First-principles data

Q: What does HSEsol give for BaGa6 [P4/mmm]?
A: The calculated band gap is 0.0 eV.

Task: estimate the HSE06 result for RbLuO2 [P63/mmc].
Answer: calculated band gap 5.2 eV

Task: estimate the HSE06 result for MgHg2BeZn2S6 [Cm].
Answer: calculated band gap 2.2 eV

Q: What does HSEsol+SOC give for Zr3TiC [Pm-3m]?
A: The calculated band gap is 0.0 eV.

Q: What does LDA give for HfCu [P4/nmm] (using the HfPd cell parameters)?
A: The calculated band gap is 0.0 eV.

Q: What does PBEsol give for Rh10SnPb [C2/m] (uniaxial strain ε = +1% along [100])?
A: The calculated band gap is 0.0 eV.

Q: What does OFR2 give for Cd4SSeTe2 [P3m1]?
A: The calculated band gap is 0.3 eV.

Task: estimate the RS-DDH result for Li4BaP2 [R-3m].
Answer: calculated band gap 1.4 eV

Q: What does rSCAN give for BFCl2 [Cmcm]?
A: The calculated band gap is 6.1 eV.

Task: estimate the HSE06 result for Si3Ge2Sn [I-4m2] (-3.6% strain along the [001] axis, no transverse cell relaxation).
Answer: calculated band gap 0.6 eV

Task: estimate the rev-vdW-DF2 result for TiMo3 [Fm-3m].
Answer: calculated band gap 0.0 eV

Q: What does HSE06 give for Cs4Ca2Te3S [Cm] (+3% shear, axes [001] and [010])?
A: The calculated band gap is 3.0 eV.

Task: estimate the HSE06 result for AuAlSe2 [R-3m].
Answer: calculated band gap 1.9 eV

Task: estimate the HSE06 result for Nb3Mo2 [I4/mmm].
Answer: calculated band gap 0.0 eV

Task: estimate the DD-PBE0 result for cubic K2LiAlH6.
Answer: calculated band gap 4.6 eV

Task: estimate the HISS result for inverse Heusler Mn2CoSi.
Answer: calculated band gap 0.0 eV